1. TiAlN2 (space group I41/amd), H migration by the interstitial mechanism, at the highest saddle for diffusion within the (001) plane, H next to 1 N and 2 Ti: DFT-r2SCAN ħω of H (softer of two modes perpendicular to the path, fixed host) 156 meV, energy ħω of the higher of the two H modes transverse to the diffusion path (frozen lattice) 236 meV
2. TiSi₂ (space group Cmcm), bound H–vacancy pair, with the vacancy on the Ti site,, H coordinated by 2 Si and 2 Ti: DFT-r2SCAN energy quantum of the softest of the three localised hydrogen vibrations with the host held fixed 89 meV, energy quantum of the second-highest of the three localised hydrogen vibrations with the host held fixed 101 meV, vibrational quantum hν of H in a rigid host (stiffest of three modes) 140 meV
3. NiSi (space group Pnma), hydrogen interstitial migration, H surrounded by 1 Ni and 3 Si at the rate-determining saddle point for three-dimensional diffusion: DFT-r2SCAN ħω of H (softer of two modes perpendicular to the path, fixed host) 85 meV, energy ħω of the higher of the two H modes transverse to the diffusion path (frozen lattice) 212 meV
4. RhSi (space group Pnma), Hᵢ, other low-energy H position, 2 Rh + 2 Si coordination, distance to nearest ideal Rh site 1.55 Å: DFT-r2SCAN energy quantum of the softest of the three localised hydrogen vibrations with the host held fixed 30 meV, energy quantum of the second-highest of the three localised hydrogen vibrations with the host held fixed 101 meV, vibrational quantum hν of H in a rigid host (stiffest of three modes) 198 meV
5. WN (space group Pm-3m), bound H–vacancy pair, with the vacancy on the W site,, H with 3 W in its coordination shell, host N pushed out of the lattice sites: DFT-r2SCAN energy quantum of the softest of the three localised hydrogen vibrations with the host held fixed 97 meV, energy quantum of the second-highest of the three localised hydrogen vibrations with the host held fixed 110 meV, vibrational quantum hν of H in a rigid host (stiffest of three modes) 170 meV